Calculated properties

rev-vdW-DF2 predicts that hexagonal In2PCl [P-6m2, no. 187] (under 1 GPa pressure) has a calculated energy band gap of 0.4 eV.
r2SCAN meta-GGA gives trigonal Cr3NiBi4 [P-3m1, no. 164] (constrained to the Cr3NiSb4 lattice) a nearest-neighbor distance averaged over all atoms of 2.718 Å and a mean Bi-site bond distance (CN = 6) of 2.740 Å.
PET-MAD-S 1.6 (machine-learned potential) predicts that rhombohedral GaScAl2O6 [R3, no. 146] (+2% biaxial (0001) strain at constant perpendicular cell length) has a strain energy of 13.15 meV atom⁻¹ and an average in-plane normal stress (+ tensile, − compressive) of 10.65 GPa.
PET-OMAD-S (machine-learned potential) predicts that monoclinic Ga2NP [Cm, no. 8] has a V/N of 15 A^3/atom.